Simulation summary

Within r²SCAN, BaVO2(SeO3)F (Pbca) is found to have a quadrupole coupling size (V) of 8.59 MHz, a highest NQR line (V) of 1.76 MHz, a field gradient Vzz (Se) of -37.6 ×10²¹ V/m², a field gradient's asymmetry (Se) of 0.33, a field gradient Vzz (F) of 5.45 ×10²¹ V/m² and a field gradient's asymmetry (F) of 0.19.